gas-phase ligand exchange between TaH3Br2 and BH3 to form TaH4Br and BH2Br / ωB97X-D3(BJ) / Ta-Br distance (reacting bond in the first reactant): 2.40 Å / Ta-Br Mayer bond order (reacting bond in the first reactant): 1.21 / Hirshfeld charge on the Ta in the first reactant: 0.46 e / B-H distance (reacting bond in the second reactant): 1.20 Å / B-H Mayer bond order (reacting bond in the second reactant): 0.98 / Hirshfeld charge on the B in the second reactant: 0.18 e